First-principles data

* In4GaP5 (R3m), (11-20) surface, 8.2 Å film: DFT-PBEsol E_vac − E_VBM 5.3 eV
* ordered Zn₀.₂₅Cd₀.₇₅Te (P4̄3m): bond-order (force field) bulk modulus B 40 GPa
* ordered In₀.₅Ga₀.₅N (P3m1), neutral N monovacancy (VN) (next to 1 Ga and 3 In), under +1.5% of biaxial strain in the (0001) plane (on the ordered crystal's own axes), 32-atom cell: DFT-PBEsol average displacement of first-nearest-neighbor atoms away from the defect site -0.043 Å, maximum change in position of a host atom 0.167 Å
* Ge2 Hf1 Sn1 (R3m), In substituting for Hf (InHf), 1 in 7: revPBE near-Fermi-level density of states (DOS, window half-width ≈ 0.4 eV) 0.325 states/eV per atom
* Ba1 Ga2 H2 (P3̄m1), Si substituting for Ga (SiGa), 1 in 12: AM05 near-Fermi-level density of states (DOS, window half-width ≈ 0.4 eV) 0.120 states/eV per atom
* ordered Ge₀.₅Si₀.₅O₂(0 0 1) (P4̄2₁m), 5.6 Å film: DFT-PBEsol conduction band minimum below the vacuum level 5.2 eV
* ordered NbAs₀.₅P₀.₅ (Cm): DFT-PBE enthalpy of formation -0.9 eV/atom
* B4 Sc1 V1 (Pmmm), neutral B monovacancy (v_B) (site 2 of 2), 24-atom cell: DFT-PBE average displacement of first-nearest-neighbor atoms away from the defect site 0.121 Å, maximum change in position of a host atom 0.180 Å